Calculated properties

Formula, Symmetry, System, Functional, Remark, Result
GdGa18B5N24, P1, -, HSEsol, -, mass density 6.03 g/cm³; formation energy with respect to competing phases 211 meV/atom
triclinic TaMo2Te4, P-1, -, r²SCAN, -, V/N 27 Å³/atom
trigonal KPb3SnV3O12, P-3, -, r²SCAN, -, formation energy -2.1 eV/atom
triclinic Ca3Zn3Al10Te20, P1, -, HSE06, -, computed E_gap 2.3 eV
monoclinic Ag2MgSn2Cl8, C2/m, -, r²SCAN+rVV10, -, mass density 3.82 g/cm³; formation energy with respect to competing phases 55 meV/atom; cohesive energy Ec 3.20 eV/atom
monoclinic HfV6O17, C2, -, HSE06, -, computed direct band gap 3.57 eV; mass density 3.23 g/cm³; formation energy with respect to competing phases 24 meV/atom
tetragonal Ru2Ga2Ge, I4mm, -, r²SCAN, -, formation energy -0.3 eV/atom
orthorhombic CaInN, Pmma, -, r²SCAN, -, formation energy -0.6 eV/atom
monoclinic GeMoO4, P2/c, -, r²SCAN+U, -, bulk elastic modulus 248 GPa
tetragonal La3RhTe2 (001) surface, I4/mmm, -, r²SCAN+rVV10, -, electron work function 3.5 eV
trigonal LiTlBaMgMoO4(PO4)2, P-3, -, HSE06, -, computed E_gap 4.3 eV
tetragonal La3Si2, P4/mbm, elements: metals, r²SCAN, -, ΔE for the lowest-energy site swap of two unlike atoms 2.46 eV
Ta5Zn, Cmmm, (110) surface, r²SCAN, "on the first side of (110), next to Ta", dissociation barrier of adsorbed H2O (r2SCAN) 0.33 eV; r2SCAN dissociative adsorption energy of H2O (adjacent fragments) -2.84 eV; r2SCAN TS energy for H2O dissociation relative to the gas-phase molecule and clean surface -0.85 eV
triclinic MoSb2Te (001) surface, P-1, -, r²SCAN, -, γ_surf 0.4 J/m^2
monoclinic Mg12Hf11CrB47C, Cm, -, r²SCAN, -, bulk elastic modulus 187 GPa
cubic Na3Ga3Te2O12, Ia-3d, -, r²SCAN, -, V/N 12 Å³/atom